Simulation summary

| crystal | case | theory | remark | energy of the proposed path's top relative to the gas-phase reactant [eV] |
|---|---|---|---|---|
| reaction O2* → 2 O* on Ru(0001) precovered with 2.9 tmm per nm² | 1.02 nm² cell, tmm: trimethylenemethane | RPBE//rev-vdW-DF2 | any barrier to entering the layer is left out; no saddle, as the path falls straight to the products; the top lies below the separated reactants or products | -1.15 |
| reaction O2* → 2 O* on N-terminated ε-TaN(10-11) | - | optB88-vdW//rev-vdW-DF2 | the same calculation in rev-vdW-DF2 missed its lab check; probably too high; it probably has a faster way to split; no saddle, as the path falls straight to the products; a reactant or product has no intact minimum | -5.02 |
| cyclo[C(CH3)(SiI3)CHCHCHCH]* dissociation to cyclo[C(CH3)(SiI2)CHCHCHCH]* + I* over the Sc/Si-terminated (010) surface of ScSi (indexed with c < a < b) | - | optB88-vdW//rev-vdW-DF2 | the same calculation in rev-vdW-DF2 missed its lab check; it probably has a faster way to split; no saddle, as the path falls straight to the products; a reactant or product has no intact minimum | -3.35 |
| dissociation of adsorbed SiBr2 into adsorbed SiBr and Br on Si/Ti-terminated C54 TiSi2(131) (a < b < c setting) | - | rev-vdW-DF2 | this method missed its lab check; no saddle, as the path falls straight to the products; a reactant or product has no intact minimum | -3.67 |